First-principles data

Q: What does r2SCAN+rVV10 give for Mg2MnPCl3 (P3m1)?
A: The ρ is 2.75 g/cc, the energy relative to competing phases is 47 meV/atom and the atomisation energy per atom is 3.70 eV per atom.

Task: estimate the r2SCAN+rVV10 result for CaSiO2(OH)2 (I4cm).
Answer: ρ 2.70 g/cc, energy relative to competing phases 105 meV/atom and atomisation energy per atom 5.27 eV per atom
In the lab, CaSiO2.5(OH)(H2O)0.5 (alloy, suolunite, Fdd2) shows a density of 2.707 g/cm³ (X-ray density).